Computed values

[PBEsol ΔSCF on r2SCAN+rVV10 geometries] amorphous HfO₂ with a surface OH density of 6.7 nm⁻², surface Hf atom (bonded to 6 O, and to Cl of the adsorbate; 1.4 Å below the adsorbate-free surface's top heavy atom) beside intact adsorbed SiMe2Cl2, surface concentration Γ = 0.84 nm⁻² (remark: its lab check passed, but had no case like this; one small patch, and a learned potential made the glass; its calibration, in a metal, may not carry over; at best metastable, as a reacted form is lower; a bond of the surface opens; less sure for a transition metal in a compound): E_B(Hf 4f7/2) (adsorbate-free surface E_vac = 0, calibrated to one experimental line) = 20.83 eV
[optB88-vdW//rev-vdW-DF2] reaction Ru(C6H6)(chd)* → Ru(chd)* + C6H6* on Al-terminated RuAl(100) precovered with 22.3 Ru per nm², 1.61 nm² cell, chd: 1,3-cyclohexadiene (remark: the same calculation in rev-vdW-DF2 missed its lab check on clean surfaces' barriers; the saddle has no imaginary mode on a rigid slab; the program warned about an electronic state; the search may have missed a lower arrangement of the layer; an earlier saddle may be higher): transition-state energy relative to the gas-phase reactant = -6.60 eV
[rev-vdW-DF2] N diffusion into the Ni/Si-terminated NiSi(010) surface, cell axes b < a < c, 1.7 N per nm², starting at the favoured surface site and ending at the favoured site ≤ 2.15 Å deep (remark: not checked against measurements; a whole plane shifted sideways, so it may depend on the slab's size): overall barrier height excluding zero-point energy = 2.21 eV, shift in activation energy due to zero-point vibrations = -0.02 eV, prefactor of the rate constant at 300 °C = 7.2e+12 s⁻¹
[PBEsol on HSE06 geometries] m-zirconium dioxide, substitutional Co impurity at the Zr site, charge +1, spin 2, about C1 symmetry, nucleus: Zr with 7 O at 2.04 to 2.28 Å, 3.15 Å from the atom with the most spin (remark: hardly checked against measurements for such a metal; a lower, rearranged state exists; the ground state is unsure; another electronic state than HSE06's; the isotropic part is numerically unsure by about 3 MHz; the isotropic part lacks core polarization): a_iso(⁹¹Zr) = -2.45 MHz
[LAK on r2SCAN geometries] amorphous In-Ga-Zn oxide (In:Ga:Zn = 4:1:1), Ga atom (bonded to 4 O; 2.97 Å from the defect) at interstitial H (charge -1; as H on metal; nearest metals Zn at 1.6 Å, In at 1.9 Å, Ga at 2.8 Å, In at 2.9 Å and Ga at 3.0 Å) (remark: such values missed their lab check; a learned potential made the glass; usually not the lowest form at this charge; includes a lasting rearrangement of the glass; the sign means little, as η is near 1): ⁷¹Ga NMR quadrupolar coupling parameter C_Q = 15.7 MHz
[hybrid DFT (HSE06)] V_O near the a-Al₂O₃/a-SiO₂ interface, 2.1 Å into the amorphous Al2O3 from interface 1, total charge 0, reaction: the O vacancy + H2 → 2 H on its cations (remark: one path at one site in one model; not checked against measurements): total-energy change from initial to final state = -1.61 eV
[r2SCAN ΔSCF on r2SCAN+rVV10 geometries] pristine tungsten (110) substrate, Si atom (in SiH2; bonded to 2 H, and to 3 W of the surface) of reacted SiH3Cl (split into SiH3 (on W) and Cl (on W)), surface concentration Γ = 0.88 nm⁻² (remark: its lab check passed, but had no case like this; other products may be lower): Si 2p3/2 core-level binding energy (CLBE, Fermi-level reference, aligned to one measured peak) = 99.77 eV
[DD-RSH-CAM] Al7BN8 (Cm), interstitial Ru, an ordered alloy (remark: a lower state may be missing; the carriers may be the host's own; a charge may not be stable; this method missed its lab check): lowest stable charge state = -2 e
[rev-vdW-DF2] pristine (111) facet of Ni, ordered monolayer of the sulfonic acid C6H6O3S (R-SO3H → RSO3* + ½ H2, R = phenyl), coverage 3.85 molecules nm⁻², 2 per surface cell: number of adsorbate–surface bonds averaged over the molecules = 2.5 per molecule, average O(molecule)–Ni(surface) bond distance = 2.03 Å
[DFT (r2SCAN)] GeTe (germanium monotelluride) (R3m), polar rhombohedral structure, in biaxial tension in (11-20), equal strains in the plane, free along its normal (remark: past the first instability in r2SCAN): out-of-plane strain at 8% biaxial strain = -3.4 %, out-of-plane strain at 10% biaxial strain = -4.2 %, out-of-plane strain at 12% biaxial strain = -5.1 %, out-of-plane strain at 14% biaxial strain = -5.9 %, out-of-plane strain at 16% biaxial strain = -6.6 %
[PBEsol on rescaled r2SCAN geometries] Rh (rhodium metal) (Fm-3m), Al-N pair (Al on Rh's site and interstitial N), supercell with 108 lattice sites (remark: not checked against measurements): maximum binding energy among the configurations examined (attraction positive) = 0.134 eV
[RPBE//rev-vdW-DF2] the reaction MoO2I* → MoOI* + O* on Mo(111) (remark: this method puts whole depositions too far uphill; a pose with a barely broken bond is lower): Δ_rE for separately adsorbed species = 0.15 eV
[LAK with a full core hole on r2SCAN geometries] amorphous InGaZnO4 of low density (5.24 g/cm³), O atom (neighbours Ga at 1.81 Å (which has 4 O), Zn at 1.93 Å (4 O), In at 2.04 Å (5 O)), defect-free, quenched sample 5, 1 eV broadening, energy scale calibrated to ZnO's measured peak (remark: such values missed their lab check; a learned potential made the glass): oxygen K-edge XAS onset (0.25 Mb cross-section threshold) = 532.17 eV, intensity-weighted mean energy of the O K-edge absorption (528–548 eV) = 538.65 eV, O K-edge XANES peak energy (peak 1 of 4) = 534.1 eV, position of the 2nd of 4 oxygen K-edge absorption peaks = 535.9 eV, energy position of peak 3 of 4 in the O K-edge absorption spectrum = 537.5 eV, O K-edge XANES peak energy (peak 4 of 4) = 540.3 eV
[DFT (PBEsol)] Pca2₁ HfO₂ with 6.25% Na on cation sites, compensated by vacancies on 4.69% of O sites, fully relaxed (zero stress), one Hf₃₀Na₂O₆₁ SQS realization, single ferroelectric domain, Voigt axes 1 ∥ long lattice vector and 3 ∥ P counted from fluorite (remark: not checked against measurements): d31 piezoelectric coefficient = 4.8 pm/V, d32 piezoelectric coefficient = -4.4 pm/V, d15 piezoelectric coefficient = 4.2 pm/V, d24 piezoelectric coefficient = 13.3 pm/V
[LDA on r2SCAN+rVV10 geometries] short-circuited Pt/o-Hf₀.₅Zr₀.₅O₂/Pt heterostructure (polar Pca2_1 phase, all layers (111)-oriented), 6 cation planes thick, ordered alloy, fcc Pt strained to fit the film, abrupt single-domain model, polarization counted from cubic fluorite, with 1/2 O removed and 1/2 N added for each outermost cation at its top interface, polarized toward the top interface (remark: not checked against measurements; an electrode reconstructed): internal electric field along the film normal (positive along the polarization) = -1.2 MV/cm
[B2GP-PLYP-D3(BJ)//ωB97X-D3(BJ)] gaseous TeH(OtBu), name: (tert-butoxo)hydridotellurium (remark: not checked against measurements): vertical ionization potential = 8.21 eV, electron affinity (adiabatic) = 0.72 eV, vertical electron detachment energy of the anion = 1.73 eV